free-standing Hf0.5Zr0.5O2 slab (parent phase: polar orthorhombic Pca21, orientation: (001), cation layers: 6), polar axis c, Hf and Zr in alternate planes, 1×2 cell, with 2 × (OH⁻ added on the positive face and H⁺ added on the negative face), doped with 1 Ce for Hf per 53 Å² cell, dopants in the outermost cation layer at the polarization's negative face by r2SCAN+rVV10 (remark: not checked against measurements) => dopant-induced mean bond-vector change of cation layer 1 (layers counted from the polarization's positive face) 0.01 Å, dopant-induced mean bond-vector change of cation layer 2 (layers counted from the polarization's positive face) 0.01 Å, dopant-induced mean bond-vector change of cation layer 3 (layers counted from the polarization's positive face) 0.02 Å, dopant-induced mean bond-vector change of cation layer 4 (layers counted from the polarization's positive face) 0.04 Å, dopant-induced mean bond-vector change of cation layer 5 (layers counted from the polarization's positive face) 0.20 Å, dopant-induced mean bond-vector change of cation layer 6 (layers counted from the polarization's positive face) 0.34 Å
vacuum-separated HfO2 (-111) slab containing 6 cation layers and constructed from the monoclinic structure (space group P21/c), bare 2×1 supercell of 87 Å² with 1 Si substituting for Hf, dopants in the surface cation layer by r2SCAN+rVV10 (remark: not checked against measurements) => mean bond-vector displacement upon doping in cation plane 1 from the face nearest the dopants 0.38 Å, mean bond-vector displacement upon doping in cation plane 2 from the face nearest the dopants 0.09 Å, mean bond-vector displacement upon doping in cation plane 3 from the face nearest the dopants 0.04 Å, mean bond-vector displacement upon doping in cation plane 4 from the face nearest the dopants 0.02 Å, mean bond-vector displacement upon doping in cation plane 5 from the face nearest the dopants 0.01 Å, mean bond-vector displacement upon doping in cation plane 6 from the face nearest the dopants 0.00 Å
antipolar Pbca Hf0.5Zr0.5O2 (001) slab in vacuum (6 cation layers), indexed on a 10.0 × 5.2 × 5.1 Å cell, Hf and Zr in alternate planes, bare, doped with 1 Ge for Hf per 53 Å² cell, dopants in the middle layers by r2SCAN+rVV10 (remark: not checked against measurements) => average bond-vector distortion on doping, cation layer 1 from the surface, two-face average 0.04 Å, average bond-vector distortion on doping, cation layer 2 from the surface, two-face average 0.10 Å, average bond-vector distortion on doping, cation layer 3 from the surface, two-face average 0.12 Å
unsupported 6-cation-layer HfO2 (101) slab cleaved from the tetragonal P42/nmc phase, indexed on a 3.6 × 3.6 × 5.2 Å cell, with 2 H2O taken up on each face, doped with 1 Ti for Hf per 45 Å² cell, dopants in the outermost cation layer at the face with the lower vacuum level before doping by r2SCAN+rVV10 (remark: not checked against measurements; includes the doped film's leaving its phase; sensitive to the arrangement of H) => average change in bond vectors upon doping, cation layer 1 counted from the side whose vacuum level is higher before doping 0.08 Å, average change in bond vectors upon doping, cation layer 2 counted from the side whose vacuum level is higher before doping 0.19 Å, average change in bond vectors upon doping, cation layer 3 counted from the side whose vacuum level is higher before doping 0.36 Å, average change in bond vectors upon doping, cation layer 4 counted from the side whose vacuum level is higher before doping 0.47 Å, average change in bond vectors upon doping, cation layer 5 counted from the side whose vacuum level is higher before doping 0.52 Å, average change in bond vectors upon doping, cation layer 6 counted from the side whose vacuum level is higher before doping 0.70 Å
a free-standing (101) film of 6 cation layers cut from tetragonal (P42/nmc) HfO2, indexed on a 3.6 × 3.6 × 5.2 Å cell, 1×2 cell, bare, doped with 2 Y for Hf and 1 O vacancy per 89 Å² cell, dopants in the middle layers by r2SCAN+rVV10 (remark: not checked against measurements; the doped film is only metastable) => average bond-vector distortion on doping, cation layer 1 from the surface, two-face average 0.18 Å, average bond-vector distortion on doping, cation layer 2 from the surface, two-face average 0.20 Å, average bond-vector distortion on doping, cation layer 3 from the surface, two-face average 0.24 Å
unsupported 6-cation-layer ZrO2 (101) slab cleaved from the tetragonal P42/nmc phase, bare surfaces, dopants in the topmost cation plane, 1 Al_Zr and 1 F_O per 45 Å² cell, indexing cell 3.6 × 3.6 × 5.2 Å by r2SCAN+rVV10 (remark: not checked against measurements) => mean bond-vector displacement upon doping in cation plane 1 from the face nearest the dopants 0.44 Å, mean bond-vector displacement upon doping in cation plane 2 from the face nearest the dopants 0.15 Å, mean bond-vector displacement upon doping in cation plane 3 from the face nearest the dopants 0.04 Å, mean bond-vector displacement upon doping in cation plane 4 from the face nearest the dopants 0.01 Å, mean bond-vector displacement upon doping in cation plane 5 from the face nearest the dopants 0.02 Å, mean bond-vector displacement upon doping in cation plane 6 from the face nearest the dopants 0.05 Å
a free-standing (001) film of 6 cation layers cut from monoclinic (P21/c) Hf0.5Zr0.5O2, Hf and Zr in alternate planes, 2×1 cell, bare, doped with 1 La for Hf and 1 F for O per 53 Å² cell, dopants in the outermost cation layer at the face with the lower vacuum level before doping by r2SCAN+rVV10 (remark: not checked against measurements) => average change in bond vectors upon doping, cation layer 1 counted from the side whose vacuum level is higher before doping 0.00 Å, average change in bond vectors upon doping, cation layer 2 counted from the side whose vacuum level is higher before doping 0.00 Å, average change in bond vectors upon doping, cation layer 3 counted from the side whose vacuum level is higher before doping 0.01 Å, average change in bond vectors upon doping, cation layer 4 counted from the side whose vacuum level is higher before doping 0.02 Å, average change in bond vectors upon doping, cation layer 5 counted from the side whose vacuum level is higher before doping 0.09 Å, average change in bond vectors upon doping, cation layer 6 counted from the side whose vacuum level is higher before doping 0.31 Å
free-standing SnO2(110) thin film (rutile, P42/mnm, 6 cation layers), p(2×1), clean surfaces, 2 substitutional Al at Sn sites with 1 O vacancy per 43 Å² cell, dopants in the middle of the film by r2SCAN+rVV10 (remark: not checked against measurements) => average bond-vector distortion on doping, cation layer 1 from the surface, two-face average 0.03 Å, average bond-vector distortion on doping, cation layer 2 from the surface, two-face average 0.05 Å, average bond-vector distortion on doping, cation layer 3 from the surface, two-face average 0.31 Å
a free-standing (-111) film of 6 cation layers cut from monoclinic (P21/c) HfO2, bare, doped with 2 Nd for Hf and 1 O vacancy per 44 Å² cell, dopants in the outermost cation layer by r2SCAN+rVV10 (remark: not checked against measurements) => mean bond-vector displacement upon doping in cation plane 1 from the face nearest the dopants 0.52 Å, mean bond-vector displacement upon doping in cation plane 2 from the face nearest the dopants 0.08 Å, mean bond-vector displacement upon doping in cation plane 3 from the face nearest the dopants 0.02 Å, mean bond-vector displacement upon doping in cation plane 4 from the face nearest the dopants 0.01 Å, mean bond-vector displacement upon doping in cation plane 5 from the face nearest the dopants 0.00 Å, mean bond-vector displacement upon doping in cation plane 6 from the face nearest the dopants 0.00 Å
vacuum-separated HfO2 (111) slab containing 6 cation layers and constructed from the monoclinic structure (space group P21/c), bare, defects per 49 Å²: 2 Gd on Hf and 1 V_O, dopant position: cation layer 1 (surface) by r2SCAN+rVV10 (remark: not checked against measurements) => mean bond-vector displacement upon doping in cation plane 1 from the face nearest the dopants 0.44 Å, mean bond-vector displacement upon doping in cation plane 2 from the face nearest the dopants 0.18 Å, mean bond-vector displacement upon doping in cation plane 3 from the face nearest the dopants 0.04 Å, mean bond-vector displacement upon doping in cation plane 4 from the face nearest the dopants 0.01 Å, mean bond-vector displacement upon doping in cation plane 5 from the face nearest the dopants 0.01 Å, mean bond-vector displacement upon doping in cation plane 6 from the face nearest the dopants 0.01 Å